HSE06 predicts that Nb_Si in α-cristobalite SiO₂ (12.5% Nb doping) has a net spin magnetisation per cell of 1 μ_B and a maximum local spin moment of 0.450 μ_B.

r²SCAN predicts that Bi substituting for Se (site 2 of 3) in Rb2Sb2SSe3 (P1) (1 in 12) has a net spin magnetisation per cell of 1 μ_B and a maximum local spin moment of 0.352 μ_B.

LDA+U gives Vac_O[0] (next to 1 Mn and 2 Pd) in MnPdO₄ (C2/m, monoclinic) (periodic cell with 36 atoms) (remark: not the ground state) a net spin magnetisation per cell of 18 μ_B and a maximum local spin moment of 3.249 μ_B.

N12 gives Bi_Mo (site 1 of 3) in WMo₃SSe₇ (P3m1, trigonal) (on 1 of 12 sublattice sites) (remark: doubtful: the moment doesn't fit the electron count, so bands are partly filled on this k-mesh) a net spin magnetisation per cell of 1.126 μ_B and a maximum local spin moment of 0.114 μ_B.